| Compound | Space group | Theory | Static k value |
|---|---|---|---|
| GaAgTeSe | I2$_1$2$_1$2$_1$ | r2SCAN and r2SCAN+rVV10 | 11 |
| Pd$_3$P$_2$Se$_6$S$_2$ | P$\bar{3}$m1 | r2SCAN and r2SCAN+rVV10 | 8 |